With HSE06@PBE, we obtain for As2CaMg2 in P-3m1 (-0.75% biaxial strain in the (0001) plane) a theoretical smallest direct gap of 2.516 eV.
Calculations on orthorhombic FeSe2 with DFT-HSE06 yield a theoretical smallest direct gap of 2.069 eV.
With PBE0@PBE, we obtain for diamond cubic Si (at 8 GPa) a theoretical smallest direct gap of 3.948 eV. Experimentally, Si (diamond, Fd-3m) at ambient pressure has a smallest direct gap of 3.4 eV (approximate).
With DFT-r2SCAN, we obtain for CaGaSiH in P3m1 (-1.5% biaxial strain in the (0001) plane) a theoretical smallest direct gap of 1.691 eV.